RPBE//rev-vdW-DF2 predicts that Ru(CH2CHCH2)(ad) + O(ad) → Ru(ad) + CH2CHCH2O(ad) on Ru(0001) (remark: this method puts whole depositions too far uphill) has a reaction energy (each species adsorbed separately) of 1.36 eV.

r2SCAN+rVV10 gives the reaction Ru(C6H6)(chd) → Ru(C6H6)* + chd* (Ru(C6H6)(chd) = (benzene)(1,3-cyclohexadiene)ruthenium) on bare Mo(110) (1.12 nm² cell) (remark: not checked against measurements) a reaction energy (from the separated reactants to the adsorbed products) of -5.19 eV.